Simulation summary

DFT (r2SCAN) predicts that Tl in P63/mmc has a net magnetic moment μ of 0.00 μ_B/atom.